Calculated properties

amorphous InGaZnO₄ generated with a cooling rate of 3 K/ps, In atom (neighbours O at 2.06, 2.15, 2.17, 2.18, 2.42 and 2.50 Å; nearest metal In at 3.11 Å; 3.95 Å from the defect) at an O vacancy (charge +1; the missing O was bonded to 2 In, 1 Ga and 1 Zn; nearest metals Ga at 1.5 Å, Zn at 2.0 Å, In at 2.1 Å, In at 2.6 Å and Zn at 3.3 Å) | LAK on r²SCAN geometries (remark: not checked against measurements; a learned potential made the glass; the isotropic part lacks core polarization; this form is never the stable one in HSE06) | A_iso(¹¹⁵In) 84.0 MHz | smallest-magnitude eigenvalue of the In-115 hyperfine matrix 80.0 MHz | principal ¹¹⁵In hyperfine coupling constant of intermediate magnitude 81.0 MHz | A_max(¹¹⁵In) (hyperfine principal value of largest magnitude) 92.0 MHz